Crystal  Symmetry  Case  Functional  Result
GePtYb(010) slab  Pnma, No. 62  8.7 Å film  r²SCAN  vacuum work function 3.92 eV
ordered In0.5Ga1.5Se2Te  Cm, No. 8  -  HSE  theoretical max. energy gap near EF 1.451 eV; theoretical occupied-unoccupied gap 1.451 eV